First-principles data

## amorphous mixed oxide of indium, gallium and zinc in the atomic proportions 5:1:6, O atom (bonded to 1 In and 3 Zn; 3.95 Å from the defect) at an O vacancy with one H 2.1 Å away (charge -1; as H on metal; the missing O was bonded to 2 In and 2 Zn; the metals nearest to the vacant site are In at 1.4 Å, Zn at 2.2 Å, Zn at 2.6 Å, Zn at 2.7 Å and In at 2.7 Å)
LAK on r2SCAN geometries results
remark: such values missed their lab check; a learned potential made the glass; the structure isn't a minimum in HSE06; it may ionize in a larger cell; metals trap two of the electrons, and in HSE06 such forms are almost never as stable as charge +1
¹⁷O quadrupolar coupling constant C_Q: 2.29 MHz

## indium gallium oxide (amorphous, 1 In per 1 Ga), O atom (neighbours Ga at 2.01 Å (which has 5 O), In at 2.12 Å (5 O), In at 2.16 Å (5 O), In at 2.32 Å (5 O); 2.4 Å from the defect) at an O vacancy (charge +2; the missing O was bonded to 1 In and 2 Ga; nearest metals Ga at 1.9 Å, Ga at 2.1 Å, In at 2.4 Å, In at 3.4 Å and In at 3.6 Å)
HSE06 on r2SCAN geometries results
remark: such values missed their lab check; a learned potential made the glass
¹⁷O quadrupolar coupling constant C_Q: -1.76 MHz
quadrupolar asymmetry: 0.68

## indium zinc oxide (amorphous, 1 In per 5 Zn), O atom (bonded to 2 In and 2 Zn at 1.90 to 2.18 Å), pristine, quenched model 5
r2SCAN results
remark: such values missed their lab check; a learned potential made the glass
¹⁷O quadrupolar coupling constant C_Q: -2.56 MHz
quadrupolar asymmetry: 0.45

## amorphous Ga-Zn oxide (Ga:Zn = 1:1), O atom (bonded to 2 Ga and 1 Zn; 2.76 Å from the defect) at an O vacancy holding one H (charge +1; as H on metal; the missing O was bonded to 2 Ga and 1 Zn; nearest metals Ga at 1.8 Å, Ga at 2.7 Å, Zn at 3.0 Å, Zn at 3.5 Å and Ga at 3.6 Å)
LAK on r2SCAN geometries results
remark: such values missed their lab check; a learned potential made the glass
¹⁷O quadrupolar coupling constant C_Q: 4.63 MHz

## amorphous In-Ga-Zn oxide (In:Ga:Zn = 1:4:1), O atom (bonded to 3 Ga; 3.41 Å from the defect) at an O vacancy holding one H (charge -1; as H on metal; the missing O was bonded to 3 Ga; nearest metals Ga at 1.7 Å, Ga at 1.7 Å, Ga at 1.7 Å, Ga at 3.5 Å and Ga at 3.7 Å)
r2SCAN results
remark: such values missed their lab check; a learned potential made the glass; metals trap two of the electrons, and in HSE06 such forms are almost never as stable as charge +1
¹⁷O quadrupolar coupling constant C_Q: -4.29 MHz
quadrupolar asymmetry: 0.56

## amorphous In-Ga oxide (In:Ga = 1:5), O atom (bonded to 2 In and 2 Ga; 2.89 Å from the defect) at an O vacancy holding one H (charge +1; as H on metal; the missing O was bonded to 1 In and 2 Ga; nearest metals Ga at 1.7 Å, In at 2.1 Å, Ga at 2.3 Å, Ga at 3.2 Å and Ga at 3.4 Å)
r2SCAN results
remark: such values missed their lab check; a learned potential made the glass
¹⁷O quadrupolar coupling constant C_Q: -3.16 MHz
quadrupolar asymmetry: 0.26

## amorphous mixed oxide of indium, gallium and zinc in the atomic proportions 3:2:1, O atom (bonded to 2 In and 1 Ga; 3.08 Å from the defect) at interstitial H (charge +1; as a hydroxyl; nearest metals Ga at 2.5 Å, In at 2.6 Å, In at 2.7 Å, In at 2.8 Å and In at 2.8 Å)
HSE06 on r2SCAN geometries results
remark: such values missed their lab check; a learned potential made the glass
¹⁷O quadrupolar coupling constant C_Q: 5.01 MHz

## gallium zinc oxide (amorphous, 1 Ga per 2 Zn), O atom (bonded to 1 Ga and 3 Zn; 2.99 Å from the defect) at interstitial H (charge -1; as a hydroxyl; nearest metals Zn at 2.2 Å, Zn at 2.4 Å, Zn at 2.4 Å, Zn at 2.5 Å and Zn at 2.6 Å)
LAK on r2SCAN geometries results
remark: such values missed their lab check; a learned potential made the glass; metals trap two of the electrons, and in HSE06 such forms are almost never as stable as charge +1; includes a lasting rearrangement of the glass
¹⁷O quadrupolar coupling constant C_Q: -2.01 MHz

## gallium zinc oxide (amorphous, 5 Ga per 1 Zn), O atom (bonded to 2 Ga and 1 Zn; 3.45 Å from the defect) at an O vacancy holding one H (charge +1; as H on metal; the missing O was bonded to 2 Ga and 1 Zn; nearest metals Ga at 1.8 Å, Ga at 2.2 Å, Zn at 2.4 Å, Ga at 2.9 Å and Ga at 3.1 Å)
r2SCAN results
remark: such values missed their lab check; a learned potential made the glass
¹⁷O quadrupolar coupling constant C_Q: -5.37 MHz
quadrupolar asymmetry: 0.76

## indium zinc oxide (amorphous, 2 In per 1 Zn), O atom (bonded to 4 In; 3.55 Å from the defect) at two interstitial H from a split H2 (charge 0; as one H on metal and a hydroxyl; the metals nearest to either H are Zn at 1.6 Å, Zn at 2.4 Å, In at 2.5 Å, Zn at 2.6 Å and In at 2.7 Å)
HSE06 on r2SCAN geometries results
remark: such values missed their lab check; a learned potential made the glass
¹⁷O quadrupolar coupling constant C_Q: 3.52 MHz

## amorphous mixed oxide of indium, gallium and zinc in the atomic proportions 2:3:1, O atom (bonded to 2 Ga; 2.65 Å from the defect) at interstitial H (charge -1; as H on metal; nearest metals Ga at 1.6 Å, In at 2.0 Å, Zn at 3.0 Å, Ga at 3.1 Å and In at 3.5 Å)
HSE06 on r2SCAN geometries results
remark: such values missed their lab check; a learned potential made the glass; usually not the lowest form at this charge; includes a lasting rearrangement of the glass; the sign means little, as η is near 1
¹⁷O quadrupolar coupling constant C_Q: -4.89 MHz

## amorphous mixed oxide of indium, gallium and zinc in the atomic proportions 1:2:1, O atom (bonded to 1 In and 2 Ga; 3.14 Å from the defect) at an O vacancy (charge 0; the missing O was bonded to 1 In, 1 Ga and 1 Zn; nearest metals Ga at 1.7 Å, In at 1.8 Å, Zn at 1.9 Å, Ga at 3.7 Å and In at 4.0 Å)
LAK on r2SCAN geometries results
remark: such values missed their lab check; a learned potential made the glass
¹⁷O quadrupolar coupling constant C_Q: 4.44 MHz

## gallium zinc oxide (amorphous, 1 Ga per 5 Zn), O atom (bonded to 1 Ga and 2 Zn; 3.18 Å from the defect) at an O vacancy holding one H (charge +1; as H on metal; the missing O was bonded to 4 Zn; nearest metals Zn at 1.9 Å, Zn at 2.0 Å, Zn at 2.0 Å, Zn at 2.4 Å and Zn at 3.1 Å)
HSE06 on r2SCAN geometries results
remark: such values missed their lab check; a learned potential made the glass
¹⁷O quadrupolar coupling constant C_Q: 4.89 MHz

## indium zinc oxide (amorphous, 5 In per 1 Zn), O atom (bonded to 3 In and 1 Zn; 3.90 Å from the defect) at an O vacancy holding two H (charge 0; as two H on metals; the missing O was bonded to 3 In; nearest metals In at 1.8 Å, In at 2.2 Å, In at 2.3 Å, In at 3.1 Å and In at 3.3 Å)
HSE06 on r2SCAN geometries results
remark: such values missed their lab check; a learned potential made the glass; includes a lasting rearrangement of the glass
¹⁷O quadrupolar coupling constant C_Q: -4.36 MHz

## indium gallium oxide (amorphous, 2 In per 1 Ga), O atom (bonded to 3 In and 1 Ga; 3.99 Å from the defect) at interstitial H (charge -1; as a hydroxyl; nearest metals In at 2.6 Å, In at 2.8 Å, In at 2.8 Å, In at 2.8 Å and Ga at 2.8 Å)
r2SCAN results
remark: such values missed their lab check; a learned potential made the glass; metals trap two of the electrons, and in HSE06 such forms are almost never as stable as charge +1; includes a lasting rearrangement of the glass
¹⁷O quadrupolar coupling constant C_Q: 3.65 MHz
quadrupolar asymmetry: 0.24

## amorphous Ga-Zn oxide (Ga:Zn = 2:1), O atom (bonded to 1 Ga and 3 Zn; 3.17 Å from the defect) at interstitial H (charge -1; as a hydroxyl; nearest metals Zn at 2.3 Å, Ga at 2.5 Å, Ga at 3.1 Å, Zn at 3.4 Å and Ga at 3.4 Å)
HSE06 on r2SCAN geometries results
remark: such values missed their lab check; a learned potential made the glass; metals trap two of the electrons
¹⁷O quadrupolar coupling constant C_Q: 2.66 MHz

## indium gallium oxide (amorphous, 1 In per 2 Ga), O atom (bonded to 3 Ga; 2.59 Å from the defect) at interstitial H (charge -1; as a hydroxyl; nearest metals Ga at 2.4 Å, Ga at 2.5 Å, Ga at 2.6 Å, Ga at 2.6 Å and In at 2.8 Å)
r2SCAN results
remark: such values missed their lab check; a learned potential made the glass; metals trap two of the electrons, and in HSE06 such forms are almost never as stable as charge +1; includes a lasting rearrangement of the glass
¹⁷O quadrupolar coupling constant C_Q: 5.53 MHz
quadrupolar asymmetry: 0.67

## amorphous InGaZnO4 (cooled at 270 K/ps), O atom (bonded to 2 In and 2 Zn; 3.48 Å from the defect) at interstitial H (charge +1; as a hydroxyl; nearest metals Zn at 2.6 Å, In at 2.6 Å, In at 2.7 Å, Zn at 2.9 Å and Ga at 3.2 Å)
r2SCAN results
remark: such values missed their lab check; a learned potential made the glass; includes a lasting rearrangement of the glass
¹⁷O quadrupolar coupling constant C_Q: 2.95 MHz
quadrupolar asymmetry: 0.57

## amorphous In-Ga-Zn oxide (In:Ga:Zn = 1:1:2), O atom (bonded to 1 In, 1 Ga and 1 Zn; 2.93 Å from the defect) at an O vacancy with one H 2.4 Å away (charge -1; as H on metal; the missing O was bonded to 1 In, 1 Ga and 2 Zn; the metals nearest to the vacant site are Zn at 1.5 Å, Zn at 1.6 Å, In at 2.0 Å, Ga at 3.0 Å and Ga at 3.6 Å)
r2SCAN results
remark: such values missed their lab check; a learned potential made the glass; it may ionize in a larger cell; metals trap two of the electrons, and in HSE06 such forms are almost never as stable as charge +1; includes a lasting rearrangement of the glass
¹⁷O quadrupolar coupling constant C_Q: 4.22 MHz
quadrupolar asymmetry: 0.23

## Ga2O3 (amorphous), O atom (bonded to 3 Ga; 3.68 Å from the defect) (the higher in coupling of 2 such) at an O vacancy holding two H (charge 0; as two H on metals; the missing O was bonded to 3 Ga; nearest metals Ga at 1.9 Å, Ga at 2.2 Å, Ga at 2.6 Å, Ga at 2.7 Å and Ga at 2.9 Å)
LAK on r2SCAN geometries results
remark: such values missed their lab check; a learned potential made the glass
¹⁷O quadrupolar coupling constant C_Q: 6.60 MHz

## amorphous In2O3, O atom (bonded to 4 In; 2.82 Å from the defect) at interstitial H (charge +1; as a hydroxyl; nearest metals In at 2.4 Å, In at 2.4 Å, In at 2.5 Å, In at 2.7 Å and In at 3.5 Å)
r2SCAN results
remark: such values missed their lab check; a learned potential made the glass; the structure isn't a minimum in HSE06
¹⁷O quadrupolar coupling constant C_Q: -1.52 MHz
quadrupolar asymmetry: 0.77

## amorphous mixed oxide of indium, gallium and zinc in the atomic proportions 2:1:3, O atom (bonded to 2 In and 2 Zn; 3.16 Å from the defect) at an O vacancy holding one H (charge +1; as H on metal; the missing O was bonded to 3 In and 1 Zn; nearest metals In at 2.0 Å, Zn at 2.3 Å, In at 2.4 Å, In at 2.5 Å and Zn at 2.8 Å)
HSE06 on r2SCAN geometries results
remark: such values missed their lab check; a learned potential made the glass
¹⁷O quadrupolar coupling constant C_Q: -2.18 MHz

## amorphous mixed oxide of indium, gallium and zinc in the atomic proportions 1:3:6, O atom (bonded to 1 In, 1 Ga and 1 Zn; 3.78 Å from the defect) at an O vacancy holding one H (charge +1; as H on metal; the missing O was bonded to 3 In and 1 Zn; nearest metals In at 2.2 Å, In at 2.5 Å, Zn at 2.5 Å, In at 2.5 Å and In at 3.0 Å)
r2SCAN results
remark: such values missed their lab check; a learned potential made the glass
¹⁷O quadrupolar coupling constant C_Q: 4.55 MHz
quadrupolar asymmetry: 0.86

## amorphous mixed oxide of indium, gallium and zinc in the atomic proportions 2:1:1, O atom (of a hydroxyl; neighbours Zn at 2.08 Å (which has 4 O), In at 2.17 Å (6 O), Zn at 2.21 Å (6 O); H at 0.972 Å; 0.97 Å from the defect) at interstitial H (charge +1; as a hydroxyl; nearest metals Zn at 2.5 Å, In at 2.6 Å, Zn at 2.7 Å, Ga at 2.9 Å and Zn at 2.9 Å)
r2SCAN results
remark: such values missed their lab check; a learned potential made the glass; includes a lasting rearrangement of the glass
¹⁷O quadrupolar coupling constant C_Q: -6.07 MHz
quadrupolar asymmetry: 0.71